Computed values

DFT (PBEsol) run on orthorhombic Ga₂AlPAs₂ (Imm2), (010) facet, 6.0 Å film finished: ionization energy = 5.2 eV